Calculated properties

Crystal, Case, Theory, Remark, Result
polar orthorhombic HfO2 (No. 29) with 3.12% of the anions replaced by N and 1.56% of the O sites vacant to balance charge, "Hf32O61N2 supercell, -2% biaxial strain in the (001) film plane, monodomain, long axis in direction 1 and fluorite-referenced polarization in direction 3", DFT-PBEsol, not checked against measurements, piezoelectric tensor element e33 -0.49 C/m²; piezoelectric tensor element e31 -0.71 C/m²; piezoelectric tensor element e32 -1.28 C/m²; piezoelectric tensor element e15 0.02 C/m²; piezoelectric tensor element e24 0.79 C/m²
polar orthorhombic (space group No. 29) Hf0.5Zr0.5O2 co-substituted with Gd (6.25% of cation sites) and Si (3.12% of cation sites) plus compensating O-site vacancies (1.56% of O sites), "no applied stress, random alloy modelled by one Zr15Hf14Gd2SiO63 SQS, single-domain, axis convention: 1 the longest axis, 3 parallel to P on the fluorite-referenced branch", DFT-HSE06, not checked against measurements, piezoelectric tensor element e33 -0.73 C/m²; piezoelectric tensor element e31 -1.09 C/m²; piezoelectric tensor element e32 -0.99 C/m²; piezoelectric tensor element e15 -0.07 C/m²; piezoelectric tensor element e24 0.62 C/m²
wz-GaN alloyed with P at an anion fraction of 8.33%, "relaxed lattice, Ga48P4N44 simulation cell, single ferroelectric domain", r²SCAN+rVV10, not checked against measurements, "piezoelectric tensor element e33 0.71 C/m²; piezoelectric tensor element e31 -0.36 C/m²; piezoelectric tensor element e15 -0.26 C/m²; e31,f -0.53 C/m²"
w-ZnS:Ca with Ca at 41.7% of cation sites, "fully relaxed, single Zn28Ca20S48 SQS, single domain", DFT (LDA), not checked against measurements, "piezoelectric tensor element e33 1.25 C/m²; piezoelectric tensor element e31 -0.29 C/m²; piezoelectric tensor element e15 -0.11 C/m²; e31,f -1.15 C/m²"
"Mg/Ta co-substituted Pca2₁ HfO2 (Mg on 3.12% of cation sites, Ta on 6.25% of cation sites)", "no applied stress, random alloy modelled by one Hf29Ta2MgO64 SQS, single-domain, axis convention: 1 the longest axis, 3 parallel to P on the fluorite-referenced branch", DFT-HSE06, not checked against measurements, piezoelectric tensor element e33 -1.33 C/m²; piezoelectric tensor element e31 -2.08 C/m²; piezoelectric tensor element e32 -1.45 C/m²; piezoelectric tensor element e15 -0.35 C/m²; piezoelectric tensor element e24 0.53 C/m²
"Ge/Sn co-substituted Pca2₁ ZrO2 (Ge on 3.12% of cation sites, Sn on 3.12% of cation sites)", "no applied stress, random alloy modelled by one Zr30GeSnO64 SQS, single-domain, axis convention: 1 the longest axis, 3 parallel to P on the fluorite-referenced branch", r²SCAN+rVV10, not checked against measurements, piezoelectric tensor element e33 -2.01 C/m²; piezoelectric tensor element e31 -2.45 C/m²; piezoelectric tensor element e32 -2.20 C/m²; piezoelectric tensor element e15 -0.37 C/m²; piezoelectric tensor element e24 0.79 C/m²
"Y/P co-substituted Pca2₁ Hf0.5Zr0.5O2 (Y on 3.12% of cation sites, P on 3.12% of cation sites)", "no applied stress, random alloy modelled by one Hf15Zr15YPO64 SQS, single-domain, axis convention: 1 the longest axis, 3 parallel to P on the fluorite-referenced branch", DFT (LDA), not checked against measurements, piezoelectric tensor element e33 -1.42 C/m²; piezoelectric tensor element e31 -1.25 C/m²; piezoelectric tensor element e32 -1.44 C/m²; piezoelectric tensor element e15 -0.10 C/m²; piezoelectric tensor element e24 0.75 C/m²
"Pca2₁ HfO2 with 18.8% Eu on cation sites, compensated by vacancies on 4.69% of O sites", "no applied stress, random alloy modelled by one Hf26Eu6O61 SQS, single-domain, axis convention: 1 the longest axis, 3 parallel to P on the fluorite-referenced branch", DFT (LDA), not checked against measurements; the polar phase is strongly distorted; a more distorted form of the stress-free polar phase is lower; functionals disagree widely, piezoelectric tensor element e33 -1.31 C/m²
"(Be, Zr)-codoped w-GaN with Be on 25% and Zr on 25% of cation sites", "fully relaxed, single Ga24Be12Zr12N48 SQS, single domain", DFT (LDA), not checked against measurements, "piezoelectric tensor element e33 1.68 C/m²; piezoelectric tensor element e31 -0.49 C/m²; piezoelectric tensor element e15 -0.20 C/m²; e31,f -1.27 C/m²"